First-principles data

Formula; Symmetry; System; Method; Remark; Result
unsupported (110) nanosheet comprising 8 cationic layers of m-ZrO2 (P21/c); -; adsorbate density 1 NH3/39 Å² on each face; PBEsol on r²SCAN+rVV10 geometries; not checked against measurements; "surface energy σ (mean of both faces, relative to the crystal and free NH3 at 0 K) 0.80 J m-2; energy measured from the monoclinic (P21/c) bulk and a reservoir of free NH3 at 0 K 239.3 meV per cation; binding energy per adsorbed NH3 relative to the pristine film (negative for favorable binding) -1.387 eV"
SiMe3(NHSiMe3) adsorbed on α-cristobalite SiO2(101) with 4.9 single silanols per nm²; -; intact molecule, surface coverage 0.61 nm^-2; ωB97M-V//r²SCAN+rVV10; the same calculation in r2SCAN+rVV10 missed its lab check; adsorption energy, defined as E(adsorbate/surface) − E(surface) − E(free adsorbate) -0.91 eV
clean (110)-oriented GaAs surface; -; O atom (bonded to 3 Ga of the surface) of reacted O3 (split into O2 (on As and Ga) and O (on Ga)), coverage 0.74 × 10¹⁴ cm⁻²; PBEsol ΔSCF on r²SCAN+rVV10 geometries; "not checked against measurements; other products may be lower"; O 1s CLS vs. O-bonded O in gas-phase O3 -6.27 eV
gas-phase reaction Al(tBu)Cl2 → AlCl2 + tBu; -; -; a collision-limit estimate on CCSD(T)//PBE0-D3(BJ); not checked against measurements; "maximum possible log10 k∞ at 200 °C, k∞ in s⁻¹ -13.9; maximum possible log10 k∞ at 300 °C, k∞ in s⁻¹ -8.1; maximum possible log10 k∞ at 400 °C, k∞ in s⁻¹ -4.1"
hexagonal lanthana; P-3m1; point defect F_i, lowest-energy structure on the migration pathway; PBEsol; not checked against measurements; "minimum principal component of the elastic dipole tensor, charge state -1, Fermi level at the valence band maximum (positive for expansion) 1.8 eV; intermediate principal double-force moment of the defect (elastic dipole, positive = expansive), charge -1, Fermi level at the top of the valence band 5.9 eV; largest elastic dipole eigenvalue at charge -1, Fermi energy at the valence-band maximum (positive if the lattice expands) 5.9 eV"
amorphous HfO2 film on amorphous SiO2; -; "Si atom (bonded to 3 O at 1.71 to 1.87 Å; 1.6 Å from the defect's centre; 2.1 Å into the amorphous SiO2 from the interface) at an O vacancy (charge -2; 3.1 Å into the amorphous SiO2 from the interface) in a stack"; r²SCAN ΔSCF on HSE06 geometries; "atoms' shifts narrowly missed their lab check; one small model of the interface; the frozen core made Si's shifts 12% too large in test molecules"; Si 2p binding energy shift relative to the average inside the defect-free amorphous SiO2 -3.02 eV
WSi2 (tungsten disilicide); I4/mmm; [100](001) slip, d = 1.32 Å between the atomic planes on either side of the cut; RPBE on r²SCAN geometries; not checked against measurements; unstable SFE with out-of-plane relaxation only 3066 mJ/m²
substitutional vanadium at the Hf site in free-standing monolayer 1T-HfSe2; -; -; HSE06; "depends on the cell's size; a hybrid suits the metal reservoir poorly; a lower bound, as the guest's own compounds aren't counted; not checked against measurements"; "E_f (q = 0, Hf-rich, μ_V = μ(bcc V)) 2.18 eV; E_f (q = 0, Se-rich, μ_V = μ(bcc V)) -2.47 eV"